Calculated properties

formula; system; functional; remark; log10 of the rate of crossing the barrier in s⁻¹ (from the gas at 1 Torr, per free site, 25 °C); log10 of the rate of crossing the barrier in s⁻¹ (from the gas at 1 Torr, per free site, 250 °C); log10 of the rate of crossing the barrier in s⁻¹ (from the gas at 1 Torr, per free site, 600 °C); log10 of the rate constant of crossing the barrier in s⁻¹ (from the adsorbed state, 25 °C); log10 of the rate constant of crossing the barrier in s⁻¹ (from the adsorbed state, 250 °C); log10 of the rate constant of crossing the barrier in s⁻¹ (from the adsorbed state, 600 °C)
amorphous SiO2 with 4.1 Si-CH3 per nm²; etch step (*O)3Si(CH3) + H2O(g) → (*O)2Si(CH3)(OH) + *OH (H2O breaking the Si-O back bond), at the Si that starts bonded to O at 1.61, O at 1.64, O at 1.66 and C at 1.84 Å, whose 1.66 Å bond breaks, 1.45 nm² cell; transition-state theory on rev-vdW-DF2//r2SCAN+rVV10; "r2SCAN+rVV10 missed its lab check on barriers; may include the release of crowding strain; one patch of a glass that a learned potential made; one site of one small amorphous model"; -15.3; -7.7; -3.5; -11.9; -1.8; 3.5
(111) surface of silicon with one F atop every top-layer Si atom; etch step (*Si)3Si• + IF5(g) → (*Si)3SiF + IF4(g) (the dangling bond taking F from IF5), 1.15 nm² cell; transition-state theory on HSE06-D3(BJ)//r2SCAN+rVV10 with a CCSD(T) cluster correction; "this method missed its lab check on barriers; semilocal DFT tends to lower or remove radicals' barriers"; 0.3; 1.0; 1.6; 6.6; 9.3; 10.8